Calculations on Sc5Pt9Si7 in P-6 with r2SCAN, from the Fermi surface yield an average Drude plasma frequency of 1.39 eV. Calculations on Ni3Sn-type Mg$_{0.75}$Cd$_{0.25}$ with r2SCAN, from the Fermi surface yield an average Drude plasma frequency of 5.98 eV.